[the study of adsorption in HSE06+D4 (starting from r²SCAN's structures)] Pd7Se2 (P2_1/c), (012) surface plane: energy change on oxygen adsorption using the HSE06 hybrid functional with Grimme's D4 dispersion = 2.01 eV
[the study of adsorption in HSE06 (starting from r²SCAN's structures)] As3Ca3Ga (Pnma), (100) surface plane: E_ads of CO (HSE06) = -0.31 eV
[the study of doping limits (r²SCAN, against HSE06's band edges)] Ba2ClInO3 (P4/nmm): n-type pinning energy below the CBM = 0.32 eV, p-type dopability limit above the valence band edge = 0.56 eV
[r²SCAN] Ga2Ni3Tm (P6/mmm), (30-31) surface plane: r2SCAN E_ads(H2S, molecular) = -0.94 eV
[the study of adsorption in HSE06 (starting from r²SCAN+rVV10's structures)] Cd2MgSe3 (Imm2), (010) surface plane: O adsorption energy (HSE06) = 2.19 eV, S adsorption energy (HSE06) = 1.08 eV, HSE06 adsorption energy difference ΔE_O* − ΔE_S* = 1.10 eV
[the study of a magnetic slab (r²SCAN)] quaternary Heusler CoMnNiSn (F-43m): calculated surface energy gap for the insulating spin direction = 0.00 eV
[HSE06 with spin-orbit coupling where it matters, averaged at 300 K, over all directions] Ba2O6PbU (Fm-3m): average effective mass of holes with the HSE06 hybrid functional = 2.45 m0
[r²SCAN] Ce2Co15Ga2 (R-3m), (10-11) surface: surface energy σ = 2.02 J/m2